crystal; case; theory; remark; Mo 3d5/2 BE (vs. E_F, one-point calibration to experiment) [eV]; binding energy offset of the molybdenum 3d5/2 photoemission peak from the substrate's own peak [eV]
Mo(110)-(2×1) with 0.5 ML of O in threefold hollow sites; "surface Mo atom (bonded to 2 O and 10 Mo, and to C of the adsorbate; 0.9 Å below the adsorbate-free surface's top heavy atom) beside intact adsorbed hexafluoroacetylacetone (enol), coverage 0.89 per nm²"; RPBE ΔSCF on r2SCAN+rVV10 geometries; "its lab check passed, but had no case like this; at best metastable, as a reacted form is lower"; 228.25; 0.36